{"formula": "Y6MnAs2", "sg": "P-62m", "case": "(10-10) surface, 20.2 Å film", "xc": "LDA", "DOS within ~0.2 eV of EF [states/eV per atom]": 1.101, "spin polarization near EF [%]": 7.53, "maximum site-projected spin moment [μB]": 2.016}
{"formula": "NiCu3Al3", "sg": "R3m", "case": "(11-20) surface, 5.4 Å film", "xc": "HSEsol", "DOS within ~0.2 eV of EF [states/eV per atom]": 0.306}
{"formula": "Sc2AuAl3", "sg": "P63/mmc", "case": "(10-10) surface, 4.6 Å film", "xc": "BEEF-vdW", "DOS within ~0.2 eV of EF [states/eV per atom]": 1.089}
{"formula": "Mg5Au4Ge", "sg": "P4/mmm", "case": "(101) surface, 9.5 Å film", "xc": "r2SCAN", "remark": "doubtful", "DOS within ~0.2 eV of EF [states/eV per atom]": 0.264}
{"formula": "Pt5In", "sg": "C2/m", "case": "(010) surface, 8.5 Å film", "xc": "r2SCAN+SOC", "DOS within ~0.2 eV of EF [states/eV per atom]": 1.061}
{"formula": "Mg3Ir2Ag", "sg": "P4/mmm", "case": "(110) surface, 11.2 Å film", "xc": "r2SCAN", "remark": "doubtful", "DOS within ~0.2 eV of EF [states/eV per atom]": 0.368}
{"formula": "BaAg2GaSn", "sg": "P4/nmm", "case": "(100) surface, 9.5 Å film", "xc": "PBEsol", "DOS within ~0.2 eV of EF [states/eV per atom]": 0.564}
{"formula": "HfGaAl", "sg": "P4/nmm", "case": "(100) surface, 5.8 Å film", "xc": "LDA", "remark": "doubtful", "DOS within ~0.2 eV of EF [states/eV per atom]": 0.796}
{"formula": "η-Ti3N2", "sg": "R-3m", "case": "(11-20) surface, 7.5 Å film", "xc": "LDA", "DOS within ~0.2 eV of EF [states/eV per atom]": 0.655}
{"formula": "YNi4Sb2", "sg": "P42/mnm", "case": "(100) surface, 7.4 Å film", "xc": "optPBE-vdW", "DOS within ~0.2 eV of EF [states/eV per atom]": 1.258}
{"formula": "WMoGe4", "sg": "P4/mmm", "xc": "r2SCAN+SOC", "DOS within ~0.2 eV of EF [states/eV per atom]": 0.197}
{"formula": "FePtPdNi", "sg": "I-4m2", "case": "(100) surface, 5.7 Å film", "xc": "PBEsol", "DOS within ~0.2 eV of EF [states/eV per atom]": 1.110, "maximum site-projected spin moment [μB]": 3.281}